Computed values

NH$_3$(ads) on PF$_3$-precovered Ir(111) with a PF$_3$ areal density of 2.9 × 10^14 cm⁻², surface cell area 1.03 nm² | rev-vdW-DF2 | shortest N-Ir distance (adsorbate N, surface Ir) 2.15 angstrom | longest nitrogen-hydrogen bond length in the adsorbate 1.03 angstrom